We ran LAK on r2SCAN geometries on an In atom (bonded to 5 O; 3.73 Å from the defect) at interstitial H (charge -1; as H on metal; nearest metals Zn at 1.7 Å, Zn at 1.7 Å, Ga at 3.3 Å, Zn at 3.5 Å and In at 3.7 Å) in low-density amorphous InGaZnO4 (5.53 g/cm³) (remark: such values missed their lab check, which had only other elements; a learned potential made the glass; usually not the lowest form at this charge; the sign means little, as η is near 1) and found that its C_Q (e²qQ/h) of ¹¹⁵In is -155 MHz.